{"compound": "BAlNP", "space_group": "R3m", "system": "(11-20) facet, 9.5-Å-thick slab", "method": "PET-MAD-S 1.6 (machine-learned potential)", "surface energy [J/m²]": 1.5}